Computed values

1. Cr3Mo (space group Cmcm), (021) facet, NSP calculation: LDA surface energy γ 3.77 J/m²
2. pyroxene-type GaBiO3, (101) facet: r2SCAN+rVV10 surface energy γ 0.90 J/m²
3. In5Bi3 (space group I4/mcm), (310) surface: r2SCAN+rVV10 surface energy γ 0.47 J/m²
4. Zn2BaO3 (space group Cmc21), (110) facet: r2SCAN+rVV10 surface energy γ 0.91 J/m²